First-principles data

Q: What does DFT (r2SCAN) give for MoWN₂ (P-3m1)?
A: The formation energy from the elements is -0.37 eV/atom.